First-principles data

PET-OMAD-S (machine-learned potential) predicts that ScGa2 (space group Cmcm) (remark: without LO-TO splitting) has a maximum zone-center phonon frequency (no LO-TO splitting) of 264 cm⁻¹.

DFT (LDA) predicts that C54 TiGe2 (space group Fddd) (-2% biaxial strain in the (100) plane) (remark: without LO-TO splitting) has a maximum zone-center phonon frequency (no LO-TO splitting) of 352 cm⁻¹.

optPBE-vdW gives Hf2TaAu (space group P4/mmm) (remark: without LO-TO splitting) a maximum zone-center phonon frequency (no LO-TO splitting) of 164 cm⁻¹.

DFT (r2SCAN) predicts that Y3NbO7 (space group Cmcm) has an average volume per atom of 13 Å³/atom.